{"compound": "rhombohedral Nb2Cr3Co", "space_group": "R-3m", "method": "DFT (PBEsol)", "average volume per atom [Å3/atom]": 13.1}
{"compound": "tetragonal TiNbMoRu4Ag", "space_group": "P4/mmm", "system": "superlattice with 1/1 periodicity", "method": "PET-MAD-S 1.6 (machine-learned potential)", "average volume per atom [Å3/atom]": 15.0}
{"compound": "tetragonal CuAuSn", "space_group": "I4/mmm", "method": "DFT (PBEsol)", "average volume per atom [Å3/atom]": 17.7}
{"compound": "monoclinic Cu2C2N2SeS", "space_group": "Pc", "system": "superlattice with 2/2 periodicity", "method": "HSE06 hybrid DFT", "average volume per atom [Å3/atom]": 19.2}